DFT results

compound, space group, case, method, lowest Γ-point phonon frequency excluding acoustic modes (imaginary reported as negative) [cm^-1]
Ag9Zn, "Pmmm, No. 47", -, PET-MAD-S 1.6 (machine-learned potential), 21.31
Sr2CaGa2As4, "C2/m, No. 12", -, PET-MAD-S 1.6 (machine-learned potential), 72.06
cadmium aluminate (CdAl2O4), "Imma, No. 74", -, DFT (PBEsol), 77.19
HfCuGa, "Pnma, No. 62", -, SevenNet-0 (machine-learned potential), 46.21
ScHfGa, "P4/nmm, No. 129", -, PET-MAD-S 1.6 (machine-learned potential), 68.94
UIrSb, F-43m, -, DFT (PBEsol), 108.7
Pt2Ag3, "I4/mmm, No. 139", -, MACE-MPA-0 (machine-learned potential), 48.00
HgCd2S2Se, P3m1, -, DFT (r2SCAN), 22.87
Cs2AgRhCl6, "Fm-3m, No. 225", -, PET-OMAD-S (machine-learned potential), 51.10
WOs2Ni, "P4/mmm, No. 123", -, DFT (PBEsol), 118.2
Au7Ag2, "P-31m, No. 162", -, EAM (force field), 45.62
C5H5BrNO4Re, "P-1, No. 2", at 3 GPa, PET-OMat-S+D3(BJ) (machine-learned potential), 35.12
TiPt2Al, P4/mmm, -, HISS, 82.90
Ge4Si7C, "P3m1, No. 156", -, PET-MAD-S 1.6 (machine-learned potential), 56.99
Ti3Pt12Cu, "P4/mmm, No. 123", -, SevenNet-0 (machine-learned potential), 35.03
Fe2NiRhGe8, "Immm, No. 71", -, SevenNet-l3i5 (machine-learned potential), -33.63
Fe3GaC2, "P63/mmc, No. 194", -, DFT (PBEsol), 55.00
BaLi4Y4, I4/mmm, -, DFT (r2SCAN), -67.46
Pt8SbP2, C2/m, -, PET-OMat-S (machine-learned potential), -28.86
KHgCl3, "Pm-3m, No. 221", -, DFT (LDA), -52.45
V2PdAsS4, "P312, No. 149", -, PET-MAD-S 1.6 (machine-learned potential), -113.5
CaYPd5AsP, P4mm, -, MACE-MPA-0 (machine-learned potential), 54.56
Y3MnAl3Pb2, P-62m, -, MACE-MPA-0 (machine-learned potential), 76.31
Ta4Si3P, R-3m, -, DFT (PBEsol), 75.16